{"formula": "Ag", "sg": "Fm-3m, #225", "case": "unsupported 0.71-nm-thick nanosheet with (111) faces, made, slab of 3 atomic layers, ordered H adlayer (6.9 atoms/nm²) on the top surface, 300 K, transport along [1-21]", "xc": "RPBE on rescaled r²SCAN geometries", "remark": "not checked against measurements", "ballistic electrical conductance per unit width with a rigid -0.2 eV shift of the Fermi level [G₀/nm]": 5.58, "ballistic electrical conductance per unit width with a rigid -0.1 eV shift of the Fermi level [G₀/nm]": 5.46, "ballistic electrical conductance per unit width with a rigid +0.1 eV shift of the Fermi level [G₀/nm]": 5.63, "ballistic electrical conductance per unit width with a rigid +0.2 eV shift of the Fermi level [G₀/nm]": 6.36}
{"formula": "zinc-blende InP", "case": "P_In-P_In, charge -1, spin 1/2, about C1 symmetry, nucleus: P with 3 In at 2.54 to 2.56 Å and 1 P at 2.70 Å, 2.7 Å from the atom with the most spin", "xc": "DFT-HSE06", "remark": "this charge is never the stable one", "integrated spin magnetization in the atom's Voronoi volume [electrons]": 0.188, "site-projected net spin of s character (PAW sphere) [electrons]": 0.052, "p-orbital spin population in the atom's PAW sphere [electrons]": 0.065, "d contribution to the site's PAW-sphere spin magnetisation [electrons]": 0.004}
{"formula": "V_O near the interface of orthorhombic HfO2 with its (100) face on amorphous Al2O3", "case": "interface 2, 2.1 Å deep in orthorhombic HfO2, Hf coordination 3", "xc": "DFT-HSE06", "remark": "one site in one model; a metastable level; this method missed its lab check; includes rebonding", "ε_vert(-1 → -2) − E_VBM(orthorhombic HfO2) [eV]": 6.11, "E(q = -2, geometry of q = -1) − E(q = -2, relaxed geometry) [eV]": 0.98, "ε_vert(-2 → -1) − E_VBM(orthorhombic HfO2) [eV]": 4.21, "E(q = -1, geometry of q = -2) − E(q = -1, relaxed geometry) [eV]": 0.92, "ΔQ between the relaxed geometries of charge states -1 and -2 [amu^½ Å]": 6.4}
{"formula": "Ta54N36O10 in the amorphous state", "case": "prepared by the melt-quenching technique", "xc": "DFT-PBEsol", "remark": "a learned potential made the glass", "O–O distance of closest approach [angstrom]": 2.23, "minimum O–N nearest-neighbour separation [angstrom]": 2.43, "minimum O–Ta nearest-neighbour separation [angstrom]": 1.90, "N–N distance of closest approach [angstrom]": 2.45, "minimum N–Ta nearest-neighbour separation [angstrom]": 1.87, "Ta–Ta distance of closest approach [angstrom]": 2.57}
{"formula": "TiO2:Sb,Li (rutile, 3 Sb_Ti + 1 Li_Ti in 16 f.u.)", "case": "lowest-energy config. found, stress = 0, SG C2, ideal rutile axes, a ≤ b", "xc": "r²SCAN+rVV10", "remark": "this method missed its lab check; the rutile cell can't hold a distortion that may lower it; undoped rutile TiO2 comes out much too soft", "soft-mode frequency along the a axis [1/cm]": 56, "soft phonon frequency for polarization along b [1/cm]": 56, "ω_soft (E ∥ c) [1/cm]": 115, "relative weight of the soft mode in the phonon part of the permittivity (E ∥ a)": 0.52, "soft-mode dielectric strength normalised to the sum over all polar phonons (E ∥ b)": 0.58, "relative contribution of the soft mode to the lattice dielectric constant along c": 0.43}
{"formula": "aqueous Si–N bond cleavage by HF at a Si(OH)-NH corner site of the Si4(NH)6 cage model of silicon nitride (other corners H-terminated)", "case": "with 3 extra explicit water molecules and 1 M etchant, via an associative route other than the lowest route identified", "xc": "r²SCAN-D4/SMD//B3LYP-D4", "remark": "this method missed its lab check; ωB97M-V's Si-N barriers are far below those from measured etch rates", "activation free energy at 25 °C (largest rise from the reactants or any earlier minimum) [kJ/mol]": 27.2}
{"formula": "GaAl3P4", "sg": "P-43m", "case": "interstitial B, an ordered alloy, with the pure elements as reservoirs", "xc": "r²SCAN with HSE06 band edges", "remark": "a lower state may be missing; not checked against measurements", "energy of defect formation with the Fermi level at the gap centre [eV]": 3.69, "energetically most favorable charge state, Fermi level halfway between VBM and CBM [e]": 1}
{"formula": "bare θ-TaN(0001), ending in Ta", "case": "surface Ta atom (bonded to 3 N, and to 2 C and Mo of the adsorbate; level with the adsorbate-free surface's top heavy atom) beside reacted Mo(CO)6 (split into C5MoO5 (on Ta) and CO (on Ta)), coverage 1.12 per nm²", "xc": "r²SCAN on r²SCAN+rVV10 geometries", "remark": "the surface is metastable, as it has a lower form; other products may be lower", "ground-state q_Bader(Ta) [e]": 1.50, "final-state partial charge on Ta from Bader analysis, including the charge of the core hole [e]": 0.97}
{"formula": "gas-phase dissociative ionization e⁻ + Hf(NMe2)3(NSi2H6) → Hf(NMe2)2(NSi2H6) + NMe2⁺ (rearranged) + 2 e⁻", "xc": "B2GP-PLYP-D3(BJ)//ωB97X-D3(BJ)", "remark": "not checked against measurements", "0 K thermochemical threshold energy [eV]": 9.98}
{"formula": "α-cristobalite SiO2(101) with 4.9 single silanols per nm²", "case": "band of the O-H stretch of weakly hydrogen-bonded OH bonded to Si (the higher in wavenumber of 2 such; 2 modes per cell) at the reacting site before the step O-H* + Ir(EtCp)(cod) → O-Ir(cod)* + EtCpH (cod = 1,5-cyclooctadiene), 1.6 nm² cell", "xc": "r²SCAN+rVV10", "remark": "such values missed their lab check in r2SCAN+rVV10", "mean harmonic wavenumber weighted by IR intensity [1/cm]": 3773, "harmonic frequency ω of the deuterated analog (D for H) [1/cm]": 2747}
{"formula": "HfB2", "sg": "P6/mmm, #191", "case": "bound Cl–vacancy pair, with the vacancy on the B site,, Cl at a site neighboring 1 B", "xc": "DFT-r2SCAN", "nearest Cl–B separation [angstrom]": 1.75, "off-centre distance of chlorine from the closest ideal boron site (vacated) [angstrom]": 0.48}
{"formula": "gaseous In(SiCl3)Cl2", "case": "name: dichloro(trichlorosilyl)indium", "xc": "binary-encounter-Bethe (BEB) theory on G0W0 levels//ωB97X-D3(BJ)", "remark": "not checked against measurements", "Maxwellian electron-impact ionization rate coefficient at Te = 2 eV [m³/s]": 4e-16, "Maxwellian electron-impact ionization rate coefficient at Te = 3 eV [m³/s]": 4e-15, "Maxwellian electron-impact ionization rate coefficient at Te = 5 eV [m³/s]": 2.9e-14, "Maxwellian electron-impact ionization rate coefficient at Te = 10 eV [m³/s]": 1.6e-13}